Computed values

Calculations on monoclinic LaAcNa2Se4 (space group P2/m) with SevenNet-0 (machine-learned potential) yield a bulk modulus K of 31 GPa.
With GGA-PBEsol, we obtain for Ca2Bi2O7 (space group C2/m) a bulk modulus K of 70 GPa.
Calculations on orthorhombic PbGe5C2 (space group Pmm2) with GGA-PBEsol yield a bulk modulus K of 85 GPa.
With GGA-PBEsol, we obtain for BaPt4Cd (space group F-43m) a bulk modulus K of 148 GPa.
Calculations on monoclinic BiSbTe2Cl2 (space group Pm) with rVV10 yield a bulk modulus K of 27 GPa.
Calculations on monoclinic Hf4CO (space group P2/m) with r²SCAN yield a bulk modulus K of 172 GPa.
Calculations on tetragonal IrCuLaP2 (space group I-4m2) with GGA-PBEsol yield a bulk modulus K of 130 GPa.
Calculations on Na2MgSnSe4 (space group I-4) with MACE-MPA-0 (machine-learned potential) (remark: doubtful: it relaxed to a cell whose proportions differ from the given one's by over 8%) yield a bulk modulus K of 25 GPa.
Calculations on In5GaP6 (space group P-4m2) with GGA-PBEsol yield a bulk modulus K of 69 GPa.
With r²SCAN, we obtain for orthorhombic TiRu2HfO8 (space group Cmm2) a bulk modulus K of 259 GPa.
With GGA-PBEsol, we obtain for hexagonal BeNaP (space group P-6m2) a bulk modulus K of 53 GPa.
Calculations on MgSc2In (space group Pmmm) with GGA-PBEsol yield a bulk modulus K of 62 GPa.
With r2SCAN+D3(BJ), we obtain for Ta2CdCl6 (space group C2/m) a bulk modulus K of 25 GPa.
Calculations on tetragonal InVZr2 (space group P4/mmm) with GGA-PBEsol yield a bulk modulus K of 114 GPa.
Calculations on trigonal ScGe2InSe5 (space group P3m1) with rVV10 yield a bulk modulus K of 36 GPa.
Calculations on triclinic GaInCdTe2S2 (space group P1) with GGA-PBEsol yield a bulk modulus K of 32 GPa.
With GGA-PBEsol, we obtain for tetragonal Ga6HfSc (space group P4/mmm) a bulk modulus K of 95 GPa.
Calculations on rhombohedral Hg3S2Se (space group R3m) with GGA-PBEsol yield a bulk modulus K of 57 GPa.
With GGA-PBEsol, we obtain for cubic YMg2Sr (space group Fm-3m) a bulk modulus K of 31 GPa.
Calculations on monoclinic Rb4SnGe3Sb2Bi2 (space group Cm) with r²SCAN yield a bulk modulus K of 25 GPa.
Calculations on Hf2Co3Al (space group R-3m) with HSE yield a bulk modulus K of 178 GPa.
With HSE, we obtain for monoclinic In3Ag2Ir (space group P2/m) a bulk modulus K of 92 GPa.
With MACE-MPA-0 (machine-learned potential), we obtain for rhombohedral Zn3CdMgS5 (space group R3m) a bulk modulus K of 62 GPa.
With PET-OMAD-S (machine-learned potential), we obtain for orthorhombic Al2GaP3 (space group Immm) a bulk modulus K of 104 GPa.